First-principles data

When monoclinic ordered Sb2S0.5Se2.5 [C2/m] is calculated with DFT (PBEsol), the E_f is -0.2 eV/atom.
When fluorite TiO2 is calculated with hybrid DFT (HSE06), the E_f is -2.9 eV/atom. Experimentally, TiO2 (phase not stated) has a formation enthalpy of -939.7 kJ/mol (298.15 K).
When C22H14N2O2S [C2/c] (+0.8% biaxial strain in the (100) plane) is calculated with rVV10 (remark: doubtful), the hole effective mass mh* harmonically averaged over directions is 6.521 m₀.
When rhombohedral MoW2Si5C8 [R3m] is calculated with PET-OMAD-S (machine-learned potential), the G_Hill is 90.82 GPa, the E_VRH is 239.4 GPa, the stiffness matrix element C11 is 355.8 GPa, the stiffness matrix element C12 is 135.9 GPa, the stiffness matrix element C13 is 136.9 GPa and the stiffness matrix element C33 is 455.5 GPa.
We ran DFT (r2SCAN) on orthorhombic PdCaS2O [Cmcm] and found that its electronic density of states near the Fermi level (within about 0.2 eV) is 0.432 states/eV per atom.
We ran r2SCAN+D3(BJ) on trigonal Bi5SbS4Te5 [P3m1] (+1% (0001) biaxial strain) and found that its volume is 31 Å3/atom.
We ran TM on rhombohedral TiKTe2 [R3m] (using the KZrTe2 cell parameters) and found that its electronic density of states near the Fermi level (within about 0.2 eV) is 0.520 states/eV per atom, its mean Fermi speed is 1.372 10⁵ m/s, its degree of spin polarisation around EF is 92.18 % and its maximum atom-resolved spin moment is 0.851 μB.
When tetragonal Cr2ScGe2 [I4/mmm] is calculated with PBEsol+DMFT, the max. long-lived d moment (PM state) is 2.798 μB and the maximum short-time (τ = 0) d-shell moment is 3.270 μB.